We ran r2SCAN+rVV10 on an O vacancy near the interface of amorphous La2O3 on amorphous SiO2 (1.2 Å into the amorphous SiO2 from interface 1, total charge 0, reaction: Si-Si + H2 → Si-H + H-Si) (remark: one path at one site in one model; may include a change elsewhere in the stack; not checked against measurements) and found that its energy of the initial state relative to the neutral site alone and H2 in the gas is -0.11 eV, its energy of the transition state relative to the neutral site alone and H2 in the gas is 2.07 eV and its energy of the final state relative to the neutral site alone and H2 in the gas is -0.47 eV. We ran r2SCAN+rVV10//rev-vdW-DF2 on MoCl4(ads) on C2H5-precovered Mo(110) with a C2H5 areal density of 3.6 × 10^14 cm⁻² (A = 1.12 nm²) (remark: the same calculation in rev-vdW-DF2 missed its lab check on clean surfaces; it may split as it lands; an adsorbed state may be short-lived) and found that its change in adsorption energy from the clean surface (positive if weaker) is 1.00 eV. When a Zn atom (bonded to 4 O; 3.95 Å from the defect) at interstitial H (charge -1; as a hydroxyl; nearest metals Ga at 2.5 Å, Ga at 2.5 Å, Ga at 2.5 Å, Zn at 2.6 Å and Ga at 3.2 Å) in amorphous Ga-Zn oxide (Ga:Zn = 5:1) is calculated with r2SCAN meta-GGA (remark: not checked against measurements; a learned potential made the glass; metals trap two of the electrons; without the cell's charged background, about 0.2 eV higher per unit of positive charge; with the core hole its sign may differ), the initial-state Zn 1s binding-energy shift (relative to its element's mean in the defect-free film) is -0.51 eV and the initial-state Zn 1s binding-energy shift (relative to the same atom without the defect) is -0.01 eV. We ran PBEsol at r2SCAN's lattice on an Al vacancy next to a C-on-Al substitution (V(Al)–C(Al)) in alpha-Al2O3 (q = +3, point group C3) (remark: the ground state's spin is unsure) and found that its mean distance from C to 3 O neighbours (for the defect's C) is 1.293 Å. We ran HSE06 hybrid DFT on H interstitial adjacent to the In-terminated InAs(001)/Al2O3 interface (1.0 Å into the InAs from interface 2, the lower cation-terminated (001) face of InAs against Al2O3, bonded to 1 O at charge +1, bonded to 1 In at charge -1) (remark: one site in one model; shallow levels aren't counted) and found that its stable charge across the gap of InAs is 1 e. When a Ga vacancy near the interface of an Al2SiO5 layer on a GaN(0001) substrate (interface 1: Ga-polar GaN(0001) against Al2SiO5, site 0.8 Å into GaN with 3 N and 1 O neighbours) is calculated with HSE06 hybrid DFT (remark: one site in one model; a broken-symmetry spin state), the net spin moment (charge state 0) is 1 μB, the shortest distance across the vacancy, O-N (charge state 0) is 3.18 Å and the largest Hirshfeld spin of one atom, on N (charge state 0) is 0.78 μB. When a Si atom (bonded to 3 C at 1.87 to 1.99 Å; 1.9 Å from the defect's centre; 1.8 Å into the 4H-SiC from the interface) at a C vacancy (charge 0; 3.7 Å into the 4H-SiC from the interface) in a stack of SiO2 on (1-100) 4H-SiC is calculated with PBEsol ΔSCF on HSE06 geometries (remark: atoms' shifts narrowly missed their lab check; one small model of the interface; the frozen core made Si's shifts 12% too large in test molecules), the core-level Si 2p binding-energy shift (relative to the same atom without the defect) is -0.57 eV, the initial-state part of the Si 2p shift (relative to the same atom without the defect) is 0.00 eV and the final-state (screening) part of the Si 2p shift (relative to the same atom without the defect) is -0.57 eV. We ran TASK on an O vacancy in the interface region of SiO2 on Si(001), model 3 (at a depth of 0.4 Å in amorphous SiO2 from interface 1, 2-fold coordinated by Si) (remark: one site in one model; a metastable level in HSE06; the same calculation in HSE06 missed its lab check) and found that its transition level above valence band of Si (+2/+1) is 0.06 eV.